Simulation summary

| Compound | Symmetry | Case | Theory | Remark | Result |
|---|---|---|---|---|---|
| fluorine substituting for oxygen in amorphous indium gallium zinc oxide (In:Ga:Zn = 4:1:1) | - | O site, first coordination shell in the undefected structure: 3 In at 2.08, 2.12, 2.13 Å | r2SCAN | a learned potential made the glass; not checked against measurements; one site in one model; includes a lasting rearrangement of the glass | Fermi level, counted upwards from the conduction band minimum, at which the ion takes two electrons and parts into a neutral O vacancy and a distant ion (charge +1) 0.92 eV |
| reaction chd* → cyclo[CH2CHCHCHCHCH]* + H* on Ru(0001) precovered with 11.8 H per nm² | - | 1.02 nm² cell, chd: 1,3-cyclohexadiene | RPBE//rev-vdW-DF2 | any barrier to entering the layer is left out | apparent activation energy relative to the gas-phase reactant 0.47 eV |
| tetragonal Ta2Si (ditantalum silicide) | I4/mcm | suspended (110)-oriented film, 1.6 nm in thickness,, 15 atomic layers thick, terminated on each side by Ta 0.75 Å above the next Si plane before relaxation, current in the [1-1-1] direction at 300 K | RPBE on rescaled r²SCAN geometries | not checked against measurements | conductance per unit width in the ballistic limit 10.3 G₀/nm; Sharvin conductance per unit cross section G_Sh/A 0.496 ×10¹⁵ S/m²; area-normalized ballistic conductance relative to bulk 1.12; conductivity normalised by its bulk value at the same constant τ 0.906 |
| Si2N2O | Cmc21 | P on Si's site next to P on Si's site, charge -1, spin 1/2, about C1 symmetry, nucleus: Si with 1 O at 1.63 Å and 3 N at 1.71 to 1.74 Å, 2.98 Å from the atom with the most spin | DD-PBE0 on HSE06 geometries | this charge is never the stable one | atomic spin population (Voronoi partitioning) 0.013 electrons |
| Ge(SiH3)3-H + H2O2 + F⁻ in water, oxidation at the Ge-H bond (cluster model of SiGe) | - | 1 mol dm⁻³ preassociated etchant, 3 further water molecules treated explicitly, oxidation in one elementary step | ωB97M-V/SMD//B3LYP-D4 | this method missed its lab check; the change with temperature is unreliable; B3LYP-D4 and ωB97M-V disagree, so the saddle may be misplaced; probably too high, as this functional overestimates saddles with a long O-O bond; ωB97M-V's barriers for Ge and SiGe are far above those from measured etch rates | overall free-energy barrier ΔG‡ (80 °C, largest climb from the reactants or any earlier minimum) 164.9 kJ/mol; decadic logarithm of the Eyring–Polanyi rate per bond in s⁻¹ at 80 °C with the pre-formed etchant complex at 1 mol dm⁻³ -11.5 |
| adsorbate-free Mo (110) facet | - | surface Mo atom (bonded to 10 Mo, and to Ni of the adsorbate; level with the adsorbate-free surface's top heavy atom) beside intact adsorbed NiCp2, coverage 0.89 × 10¹⁴ cm⁻² | PBEsol ΔSCF on r²SCAN+rVV10 geometries | its lab check passed, but had no case like this; partly dissociated, with a bond stretched by over 18%; at best metastable, as a reacted form is lower | Mo 3d5/2 BE (vs. E_F, one-point calibration to experiment) 227.70 eV; Mo 3d5/2 BE shift from the substrate signal -0.20 eV |
| initially bare GaN(10-10), after replacing 2 N by 3 O at 2.0 places per nm² | - | surface unit cell of 0.99 nm² | HSE06//r²SCAN+rVV10 | - | vacuum level offset between the modified and unmodified surfaces (modified minus unmodified), referenced to the bulk-like region of the slab 1.03 eV |
| OH-terminated α-cristobalite SiO2(101), 4.9 single SiOH/nm² | - | reaction O-Mn(EtCp)* + N2H4 → O-Mn(NHNH2)* + EtCpH (co-reactant's ligand exchange; following O-H* + Mn(EtCp)2 → O-Mn(EtCp)* + EtCpH; the grafted Mn is bonded to one O and one OH of the surface), surface cell area 1.63 nm² | transition-state theory on rev-vdW-DF2//r²SCAN+rVV10 | r2SCAN+rVV10 missed its lab check on barriers; the products lie above the transition state | lg(r/s⁻¹) per free surface site, gas → TS, 1 Torr, 100 °C 0.4; lg(r/s⁻¹) per free surface site, gas → TS, 1 Torr, 200 °C 0.4; lg(r/s⁻¹) per free surface site, gas → TS, 1 Torr, 300 °C 0.4; lg(r/s⁻¹) per free surface site, gas → TS, 1 Torr, 400 °C 0.5; log10 of the surface reaction rate constant in s⁻¹, starting from the adsorbed state, at 100 °C 2.0; log10 of the surface reaction rate constant in s⁻¹, starting from the adsorbed state, at 200 °C 4.1 |
| surface reaction Al(CH3CH(CH2)CH3)3F(ads) + IrF5(ads) → Al(CH3CH(CH2)CH3)2F(ads) + Ir(CH3CH(CH2)CH3)F5(ads) on IrAl(110) with Al/Ir termination | - | - | r²SCAN+rVV10//rev-vdW-DF2 | the same calculation in rev-vdW-DF2 missed its lab check; a bond is so stretched that an adsorbate may be little more than its pieces; the barrier may be far too high, as the path may not begin at the reactant's lowest pose; the path may not begin at the reactant's pose; only an estimate, as no saddle converged | ΔE‡ from the separately adsorbed reactants 0.87 eV |
| VN | P-6m2 | dissolved Os, rich limits set by the pure elements or spontaneous vacancies, ignoring other compounds | r2SCAN | this method missed its lab check | activation energy for V-vacancy-mediated diffusion at equilibrium under V-rich conditions, referenced to the most stable site 6.95 eV; equilibrium activation energy for diffusion by the V vacancy mechanism, relative to its most stable site (N-rich limit) 4.24 eV |
| amorphous oxide of Ga and Zn in the atomic ratio 1:5 | - | H atom (neighbours Zn at 1.61 Å (which has 3 O), Ga at 1.84 Å (4 O); nearest O at 2.44 and 2.51 Å) at an O vacancy holding one H (charge -1; as H on metal; the missing O was bonded to 1 Ga and 3 Zn; nearest metals Ga at 1.6 Å, Zn at 1.8 Å, Zn at 2.1 Å, Zn at 2.7 Å and Ga at 3.2 Å) | HSE06 on r²SCAN geometries | such values missed their lab check, which had only other elements; a learned potential made the glass; metals trap two of the electrons, and in HSE06 such forms are almost never as stable as charge +1 | ²H quadrupolar coupling constant (C_Q) 0.048 MHz; η (EFG) 0.82 |
| zinc-blende gallium monoarsenide | - | H-S pair (H(i)–S(As)), spin-1/2 defect with charge +1 in a roughly C_3v configuration | r²SCAN on HSE06 geometries | this charge is never the stable one | sum of As atomic spin populations 0.20 electrons; sum of Ga atomic spin populations 0.24 electrons; sum of H atomic spin populations 0.23 electrons; sum of S atomic spin populations 0.32 electrons |
| hydroxylated monoclinic HfO2(-111) slab carrying 2.3 terminal OH groups, 2.3 bridging OH groups and 2.3 H2O molecules per square nanometer of surface | - | O atom (bonded to Mo) of intact adsorbed MoO2Cl2, coverage 0.76 × 10¹⁴ cm⁻² | r²SCAN ΔSCF on r²SCAN+rVV10 geometries | its lab check passed, but had no case like this; a bond of the surface opens | O 1s core ionization energy (relative to the vacuum level of the surface with no adsorbate, calibrated using one experimental peak) 535.96 eV; O 1s BE shift from the substrate signal 1.22 eV; initial-state contribution to the substrate-referenced oxygen 1s binding-energy shift 1.67 eV; screening component of the substrate-referenced oxygen 1s binding-energy shift -0.45 eV |
| w-aluminium nitride | - | Y-Y pair (Y(Al)–Y(Al)), charge -1, spin 1/2, about Cs symmetry, nucleus: N with 3 Al at 1.82 to 1.86 Å and 1 Y at 2.17 Å, 2.17 Å from the atom with the most spin, mean of 2 alike | r²SCAN on HSE06 geometries | in a test radical the isotropic part was over 25% off the all-electron value | isotropic ¹⁴N hfcc 14.6 MHz; axial part b of the ¹⁴N hyperfine interaction (A∥ = a_iso + 2b) 1.04 MHz |
| Ge(100)-(2×1):F with one F on each dimer atom | - | etch step (*Ge)2GeF2 + Br(g) → (*Ge)GeBrF2 + *Ge• (Br• breaking the Ge-Ge back bond; once the site has reacted with 1 F2), surface unit cell of 1.28 nm² | HSE06-D3(BJ)//r²SCAN+rVV10 | not checked against measurements; a structure isn't fully relaxed; its electronic state is in doubt; without the halogen atom's spin-orbit coupling | energy of reaction, separated reactants to product -1.20 eV |
| surface decomposition of SiH2I2* to SiH2I* + I* on the Si termination of Mo5Si3(110) | - | - | harmonic transition-state theory on optB88-vdW//rev-vdW-DF2 | the same calculation in rev-vdW-DF2 missed its lab check on barriers; the barrier may be too low, as DFT didn't follow the whole path; it probably has a faster way to split | log10 k_f(200 °C) in s⁻¹ 8.0; log10 k_f(300 °C) in s⁻¹ 8.9; log10 k_f(400 °C) in s⁻¹ 9.5; lg(k_rev/s⁻¹) at 300 °C, site-normalised, unit coverages 0.7; common logarithm of the reaction probability per molecule striking the surface from the gas at 300 °C 0.0 |
| the aqueous cleavage of the Mo-O bond of MoO2(OH)-OMoO2OH (a cluster model of MoO3) by HBr | - | 3 further explicit waters, etchant at 1 mol/L, its parts already together, a path on which the metal first binds the new group | PBE0-D3(BJ)/SMD//B3LYP-D4 | this method missed its lab check; the vibrations don't confirm a saddle; the metal has fewer neighbors than in many solids, so may react far more easily than its film; the metal may hold too few waters; ωB97M-V's barriers on metals are below measured ones; forms with a further bridge, which can be much lower, were left out | overall free-energy barrier ΔG‡ (25 °C, largest climb from the reactants or any earlier minimum) 55.9 kJ/mol; decadic logarithm of the Eyring–Polanyi rate per bond in s⁻¹ at 25 °C with the pre-formed etchant complex at 1 mol dm⁻³ 3.0 |
| Ge–H oxidation in Ge(GeH3)(SiH3)2–H (SiGe cluster model) by H2O2(aq) | - | one-step oxidation pathway at c_etchant = 1 M, model with 3 additional explicit H₂O | LC-ωPBE-D3(BJ)/SMD//B3LYP-D4 | this method missed its lab check; B3LYP-D4 and ωB97M-V disagree, so the saddle may be misplaced; ωB97M-V's barriers for Ge and SiGe are far above those from measured etch rates | overall free-energy barrier ΔG‡ (25 °C, largest climb from the reactants or any earlier minimum) 181.6 kJ/mol; log10 of the reaction rate per bond in 1/s from the Eyring equation at 25 °C with 1 M etchant -19.0 |
| gaseous LaEt2(OH) | - | name: diethyl(hydroxo)lanthanum | PBE0-D3(BJ)//ωB97X-D3(BJ) | not checked against measurements | vertical ionization energy 7.29 eV; IE_ad (rearranged cation structure) 6.46 eV; adiabatic electron affinity 0.33 eV; anion VDE 0.59 eV |
| RuAl | Pm-3m | kink in the step along [1-11] on the (110) surface, unreconstructed, from the vicinal (10 7 -2) surface with kinks 12.0 Å apart and terraces 8.9 Å wide, the sort of kink that has 0.5 more Al atoms than the crystal and its terraces would have | PBEsol | - | additional missing neighbours per kink compared with the unkinked step (within 3.09 Å) 0.67 |
| In3AlAs4 | P-43m | interstitial Fe, an ordered alloy | r²SCAN+rVV10 | - | distance between Fe and its nearest neighbor As in the +2 charge state 2.48 Å; distance between Fe and its nearest neighbor As in the +1 charge state 2.45 Å |
| formation of Rh(CO)4 and HBr from RhH(CO)4 and a free Br atom via gas-phase abstraction | - | - | transition-state theory with Eckart tunneling on PBE0-D3(BJ)//ωB97X-D3(BJ) | not checked against measurements; in ωB97M-V at 300 °C it's limited by collisions, so only an upper bound; overstated, as the saddle lies below the reactants | log10 rate constant (cm3 molecule-1 s-1, 100 °C, high-P limit) -9.5; log10 rate constant (cm3 molecule-1 s-1, 200 °C, high-P limit) -9.5; log10 rate constant (cm3 molecule-1 s-1, 300 °C, high-P limit) -9.5; log10 rate constant (cm3 molecule-1 s-1, 400 °C, high-P limit) -9.4 |
| amorphous oxide of Ga and Zn in the atomic ratio 1:2 | - | Ga atom (bonded to 4 O at 1.84 to 1.95 Å), defect-free quenched configuration #5 | r2SCAN | such values missed their lab check; a learned potential made the glass | ⁷¹Ga quadrupole coupling constant (C_Q) 21.7 MHz; η (EFG) 0.34 |
| β-Si3N4(0001) with 6.0 NH2 and 6.0 NH per nm² | - | band of the N-H stretch of hydrogen-bonded NH2 bonded to Si (the higher in wavenumber of 2 such; one mode per cell) at the reacting site after the step N-HfCl(NH2)2* + NH3 → N-Hf(NH2)3* + HCl (earlier: HfCl4 binds at N-H and loses Cl as HCl, then NH3 replaces the grafted group's Cl with NH2, releasing HCl (twice)), 1.5 nm² cell | rev-vdW-DF2 | the product may have lower forms | average length of the stretching bonds 1.034 Å |
| Si(001)-(2×1) with all other surface sites capped by H | - | reaction GeH3SiH3(g) → GeH2SiH3* + H* (dissociative adsorption) at neighbouring atoms of two dimers in one row (bare Si and bare Si), surface cell area 2.36 nm² | rev-vdW-DF2//r²SCAN+rVV10 | r2SCAN+rVV10 missed its lab check on barriers | E_a (relative to the adsorbed state) 0.05 eV; apparent barrier referenced to separated reactants -0.58 eV; ΔE‡_rev 2.16 eV; overall energy barrier (largest rise from any state to a later one) 0.05 eV |
| theta-aluminum(III) oxide | - | vacancy-Hf pair (V(O)–Hf(Al)), lowest-energy structure taken separately for each charge | DD-r²SCAN | the supercell may bias an open shell's anisotropy; not checked against measurements | lowest principal value of the force dipole tensor at defect charge q = 0 (positive when it dilates the crystal) 6.0 eV; middle principal value of the elastic dipole tensor P_ij at q = 0 (positive = expands the crystal) 8.0 eV; largest principal value of the elastic dipole tensor in charge state 0 (positive for lattice expansion) 14.4 eV |
| Ti(0001) with one Ti atom 2.2 Å below the surface replaced by Ag | - | - | BEEF-vdW on rescaled rev-vdW-DF2 geometries | the same calculation in rev-vdW-DF2 missed its lab check on pure metals; magnetic, but relaxed without spin | Ag-for-Ti substitution energy vs. solid silver and titanium 0.69 eV; E_seg (vs. equivalent site 4.5 Å deep, negative when this site is preferred) 0.36 eV |
| interstitial O near SiO2 on Si-strained Si0.75Ge0.25(110) | - | amorphous SiO2 layer, 3.3 Å away from interface 1, bonded to 2 silicon atom(s) when the charge is 0 and 2 when it is -2 | r2SCAN | one site in one model; its rebonding leaves an atom further out short of a bond; the same calculation in HSE06 missed its lab check | thermodynamic charge transition level ε(0/-1) referenced to the Si0.75Ge0.25 valence band maximum 0.13 eV |
| BP (F-43m) with a substitutional sulfur concentration of 2.7×10²¹ cm⁻³ (6.25% of the phosphorus sublattice) | - | neutral dopants in a periodic supercell, undoped r2SCAN lattice parameters, without SOC | TASK on r²SCAN geometries | the same calculation in HSE06 missed its lab check | rigid-band electron optical effective mass of the undoped host at equal carrier density 0.418 m₀; ħω_p (unscreened, undoped host in the RBA, equal electron density) 2.97 eV |
| 2H-stacked MoSe2 (P63/mmc) in which vanadium substitutes for 4.17% of the molybdenum atoms (impurity density 6.7×10²⁰ cm⁻³) | - | bulk layered structure, periodically repeated neutral impurities, r2SCAN+rVV10 lattice of the pure host, spin-orbit coupling not included | HSE06 on r²SCAN+rVV10 geometries | not checked against measurements | p/N_A 1; computed band gap of the pristine host 1.388 eV |
| oxidative-addition intermediate for Mo(C6H6)(CO)2(g) + CH4(g) → MoH(C6H6)(CH3)(CO)2(g) | - | singlet state, off-pathway, with both old and new bonds present | PW6B95-D3(BJ)//ωB97X-D3(BJ) | not checked against measurements | relative enthalpy ΔH at 298 K (isolated reactants taken as zero) -38.8 kJ/mol |
| amorphous InGaZnO_x (In/Ga/Zn molar ratio 2/1/3) | - | Ga atom (bonded to 4 O; 3.44 Å from the defect) at an O vacancy (charge +2; the missing O was bonded to 2 In and 1 Zn; nearest metals Zn at 2.3 Å, In at 2.3 Å, In at 2.8 Å, In at 3.1 Å and In at 3.2 Å) | r2SCAN | such values missed their lab check; a learned potential made the glass | ⁷¹Ga quadrupole coupling constant (C_Q) 15.2 MHz; η (EFG) 0.76 |